DFT results

Pm-3m LaCd(111) on C2/m NbSb2(10-1) | r²SCAN+rVV10 | W_sep: 2.24 J m⁻² | shortest interfacial contact distance: 2.99 Å | contact potential difference: -2.37 eV
calcium metaniobate (100) on MgMoN2 (0001) | r²SCAN+rVV10 | W_sep: 3.29 J m⁻² | shortest interfacial contact distance: 2.05 Å | interface dipole Δ: -3.73 eV